DFT results

Within HSE06+rVV10 on r2SCAN+rVV10 geometries, single Fe atom on Se-deficient freestanding monolayer 1T-PtSe₂, with a closest pair of Se atoms removed from the top and bottom surfaces (adatom at its adsorption site, supercell with 46 sheet atoms) is found to have an E_HOMO vs. vacuum level on the side with the atom of -5.39 eV and an E_LUMO vs. vacuum level on the side with the atom of -4.50 eV.
one In atom on substrate-free monolayer 1H-MoSe₂ with one vacant Mo site (adatom at its adsorption site, supercell with 80 sheet atoms) was studied in r2SCAN+rVV10, where its E_HOMO vs. vacuum level on the side with the atom equals -5.44 eV and its E_LUMO vs. vacuum level on the side with the atom equals -4.79 eV.
one Na atom on free-standing single-layer 1T-PtSe₂ with one Pt atom removed (adatom arriving from the upper side, at its relaxed position, 47-atom periodic layer) was studied in r2SCAN+rVV10, where its E_HOMO vs. vacuum level on the side with the atom equals -4.66 eV and its E_LUMO vs. vacuum level on the side with the atom equals -4.36 eV.
Within r2SCAN+rVV10, one Sn atom on free-standing monolayer 1T-HfSe2 with one Se vacancy in the upper face (where it lands from above, in a periodic sheet of 47 atoms) (remark: the spin state depends on the k-mesh) is found to have an E_HOMO vs. vacuum level on the side with the atom of -4.93 eV and an E_LUMO vs. vacuum level on the side with the atom of -4.83 eV.
Within r2SCAN+rVV10, In (single atom) / free-standing pristine 1L 1H-MoS₂ (adatom at its adsorption site, supercell with 81 sheet atoms) (remark: the spin state depends on the k-mesh) is found to have an E_HOMO vs. vacuum level on the side with the atom of -4.02 eV and an E_LUMO vs. vacuum level on the side with the atom of -3.94 eV.
Within r2SCAN+rVV10, single Mg atom on suspended h-BN monolayer with a tetravacancy centred on one N whose 6 edge atoms are each terminated by one H (adatom at its adsorption site, supercell with 74 sheet atoms) is found to have an E_HOMO vs. vacuum level on the side with the atom of -4.94 eV and an E_LUMO vs. vacuum level on the side with the atom of -1.68 eV.
single Zn atom on freestanding 1H-phase MoS₂ monolayer with both S atoms removed from each of two neighbouring columns (adatom at its adsorption site, supercell with 77 sheet atoms) was studied in r2SCAN+rVV10, where its E_HOMO vs. vacuum level on the side with the atom equals -5.72 eV and its E_LUMO vs. vacuum level on the side with the atom equals -5.06 eV.
an W adatom on a free-standing 1H-MoS₂ monolayer with a single top-side S vacancy, biaxially stretched by 6% (adatom arriving from the upper side, at its relaxed position, 80-atom periodic layer) was studied in HSE06+rVV10 on r2SCAN+rVV10 geometries, where its E_HOMO vs. vacuum level on the side with the atom equals -5.96 eV and its E_LUMO vs. vacuum level on the side with the atom equals -5.28 eV.
one Ag atom on free-standing pristine monolayer MoS₂ in the 1H phase, under 2% biaxial tension (adatom at its adsorption site, supercell with 81 sheet atoms) was studied in r2SCAN+rVV10 (remark: the spin state depends on the k-mesh), where its E_HOMO vs. vacuum level on the side with the atom equals -4.44 eV and its E_LUMO vs. vacuum level on the side with the atom equals -4.35 eV.
Within r2SCAN+rVV10, lone Al atom on a substrate-free pristine GaS single layer (adatom at its adsorption site, supercell with 64 sheet atoms) is found to have an E_HOMO vs. vacuum level on the side with the atom of -4.11 eV and an E_LUMO vs. vacuum level on the side with the atom of -3.67 eV.
Within HSE06+rVV10 on r2SCAN+rVV10 geometries, one W atom on free-standing monolayer h-BN with a single B vacancy whose 3 rim atoms are replaced by O (adatom at its adsorption site, supercell with 71 sheet atoms) is found to have an E_HOMO vs. vacuum level on the side with the atom of -4.21 eV and an E_LUMO vs. vacuum level on the side with the atom of -2.08 eV.
one Li atom on free-standing monolayer InSe with one Se vacancy in the upper face (where it lands from above, in a periodic sheet of 63 atoms) was studied in r2SCAN+rVV10, where its E_HOMO vs. vacuum level on the side with the atom equals -4.53 eV and its E_LUMO vs. vacuum level on the side with the atom equals -4.05 eV.
single Zn atom on freestanding monolayer h-BN with one B vacancy (adatom at its adsorption site, supercell with 71 sheet atoms) was studied in HSE06+rVV10 on r2SCAN+rVV10 geometries, where its E_HOMO vs. vacuum level on the side with the atom equals -6.13 eV and its E_LUMO vs. vacuum level on the side with the atom equals -5.25 eV.
K single atom on freestanding 1H-MoS₂ (monolayer) with a 21.8° tilt grain boundary of 5-7 dislocation cores and S-S bonds (adatom at its adsorption site, supercell with 120 sheet atoms) was studied in HSE06+rVV10 on r2SCAN+rVV10 geometries (remark: the cell has a second, opposite boundary; the spin state depends on the k-mesh), where its E_HOMO vs. vacuum level on the side with the atom equals -5.17 eV and its E_LUMO vs. vacuum level on the side with the atom equals -4.79 eV.
single Zr atom on S-deficient freestanding monolayer 1T-HfS₂, with a closest pair of S atoms removed from the top and bottom surfaces (adatom at its adsorption site, supercell with 46 sheet atoms) was studied in HSE06+rVV10 on r2SCAN+rVV10 geometries, where its E_HOMO vs. vacuum level on the side with the atom equals -5.60 eV and its E_LUMO vs. vacuum level on the side with the atom equals -4.75 eV.
Within r2SCAN+rVV10, single gallium adatom on suspended monolayer SnS₂ (1T polytype) without defects (adatom at its adsorption site, supercell with 48 sheet atoms) (remark: the spin state depends on the k-mesh) is found to have an E_HOMO vs. vacuum level on the side with the atom of -5.12 eV and an E_LUMO vs. vacuum level on the side with the atom of -5.01 eV.
one Pd atom on free-standing pristine monolayer 1H-MoS2, at 6% biaxial tension (where it lands, in a periodic sheet of 81 atoms) was studied in HSE06+rVV10 on r2SCAN+rVV10 geometries, where its E_HOMO vs. vacuum level on the side with the atom equals -5.90 eV and its E_LUMO vs. vacuum level on the side with the atom equals -5.09 eV.
single Sc atom on freestanding 1H-WSe₂ monolayer with an Se divacancy formed by removing the top and bottom Se atoms of one column (adatom at its adsorption site, supercell with 79 sheet atoms) was studied in HSE06+rVV10 on r2SCAN+rVV10 geometries, where its E_HOMO vs. vacuum level on the side with the atom equals -4.75 eV and its E_LUMO vs. vacuum level on the side with the atom equals -3.60 eV.
Within r2SCAN+rVV10, single W atom on freestanding InSe monolayer with one Se vacancy in the top Se layer (adatom arriving from the upper side, at its relaxed position, 63-atom periodic layer) is found to have an E_HOMO vs. vacuum level on the side with the atom of -5.52 eV and an E_LUMO vs. vacuum level on the side with the atom of -4.60 eV.
Within r2SCAN+rVV10, Zn (single atom) / free-standing pristine 1L 1H-WSe₂ (adatom at its adsorption site, supercell with 81 sheet atoms) is found to have an E_HOMO vs. vacuum level on the side with the atom of -5.38 eV and an E_LUMO vs. vacuum level on the side with the atom of -3.68 eV.
Within HSE06+rVV10 on r2SCAN+rVV10 geometries, single V atom on freestanding 1H-WS₂ monolayer with two adjacent S vacancies in the top S layer (adatom arriving from the upper side, at its relaxed position, 79-atom periodic layer) is found to have an E_HOMO vs. vacuum level on the side with the atom of -5.62 eV and an E_LUMO vs. vacuum level on the side with the atom of -4.15 eV.
one K atom on free-standing pristine monolayer 1T-PtSe2 (where it lands, in a periodic sheet of 48 atoms) was studied in HSE06+rVV10 on r2SCAN+rVV10 geometries (remark: the spin state depends on the k-mesh), where its E_HOMO vs. vacuum level on the side with the atom equals -3.58 eV and its E_LUMO vs. vacuum level on the side with the atom equals -3.00 eV.
Within r2SCAN+rVV10, free-standing pristine monolayer h-BN, at 4% biaxial tension is found to have a highest occupied molecular orbital (HOMO) energy with respect to vacuum of -6.19 eV and a lowest unoccupied molecular orbital (LUMO) energy with respect to vacuum of -1.14 eV.
Within HSE06+rVV10 on r2SCAN+rVV10 geometries, one Pd atom on free-standing pristine monolayer 1H-WSe2, at 6% biaxial tension (where it lands, in a periodic sheet of 81 atoms) is found to have an E_HOMO vs. vacuum level on the side with the atom of -5.40 eV and an E_LUMO vs. vacuum level on the side with the atom of -4.38 eV.
Within r2SCAN+rVV10, single Ir atom on freestanding 1H-WS₂ monolayer with an S divacancy formed by removing the top and bottom S atoms of one column (adatom at its adsorption site, supercell with 79 sheet atoms) is found to have an E_HOMO vs. vacuum level on the side with the atom of -5.39 eV and an E_LUMO vs. vacuum level on the side with the atom of -4.77 eV.
Within HSE06+rVV10 on r2SCAN+rVV10 geometries, single Ru atom on freestanding h-BN monolayer with a 21.8° tilt grain boundary of pentagon-heptagon (5-7) pairs containing B-B bonds (adatom arriving from the upper side, at its relaxed position, 96-atom periodic layer) (remark: the cell has a second, opposite boundary) is found to have an E_HOMO vs. vacuum level on the side with the atom of -5.15 eV and an E_LUMO vs. vacuum level on the side with the atom of -2.38 eV.
Y adatom on a free-standing 1T-HfSe₂ monolayer containing a single top-layer Se vacancy (adatom arriving from the upper side, at its relaxed position, 47-atom periodic layer) was studied in r2SCAN+rVV10 (remark: the spin state depends on the k-mesh), where its E_HOMO vs. vacuum level on the side with the atom equals -4.33 eV and its E_LUMO vs. vacuum level on the side with the atom equals -4.21 eV.
Within r2SCAN+rVV10, single Ni atom on freestanding 1H-WSe₂ monolayer with two adjacent Se vacancies in the top Se layer (adatom arriving from the upper side, at its relaxed position, 79-atom periodic layer) is found to have an E_HOMO vs. vacuum level on the side with the atom of -5.22 eV and an E_LUMO vs. vacuum level on the side with the atom of -4.11 eV.
one Ni atom on free-standing monolayer 1T-SnS2 with two S vacancies, one in each face and as close as they can be (where it lands, in a periodic sheet of 46 atoms) was studied in r2SCAN+rVV10, where its E_HOMO vs. vacuum level on the side with the atom equals -6.17 eV and its E_LUMO vs. vacuum level on the side with the atom equals -4.97 eV.
Au adatom on free-standing O-doped 1H-MoS₂ monolayer (one upper-face S replaced by O) (adatom arriving from the upper side, at its relaxed position, 81-atom periodic layer) was studied in HSE06+rVV10 on r2SCAN+rVV10 geometries, where its E_HOMO vs. vacuum level on the side with the atom equals -5.32 eV and its E_LUMO vs. vacuum level on the side with the atom equals -4.46 eV.
Within r2SCAN+rVV10, one Cu atom on free-standing monolayer h-BN with a 21.8° tilt boundary of pentagons and heptagons, with N-N bonds (where it lands from above, in a periodic sheet of 96 atoms) (remark: the cell has a second, opposite boundary) is found to have an E_HOMO vs. vacuum level on the side with the atom of -4.16 eV and an E_LUMO vs. vacuum level on the side with the atom of -2.60 eV.
Within r2SCAN+rVV10, one Y atom on free-standing monolayer GaS with one S vacancy in the upper face (where it lands from above, in a periodic sheet of 63 atoms) is found to have an E_HOMO vs. vacuum level on the side with the atom of -4.55 eV and an E_LUMO vs. vacuum level on the side with the atom of -3.73 eV.